Calculations on Rh2W [#71] with DFT (r2SCAN) yield a lattice constant a of 2.732 Å, a lattice constant b of 3.801 Å, a lattice constant c of 8.284 Å, a density of 15.04 g/cm³ and a mean distance to the nearest neighbour of 2.710 Å.
Calculations on C2SiZr [#31] with hybrid DFT (HSE06) yield a theoretical band gap of 0.0 eV.
With vdW-DF-cx, we obtain for Si2TiV2Zr [#99] (on the lattice of ZrTiTa2Si2) a density of states within about 0.2 eV of the Fermi level of 0.618 states/eV per atom.
Calculations on AlInO3 [#160] with DFT-PBEsol yield a formation energy of -2.3 eV/atom.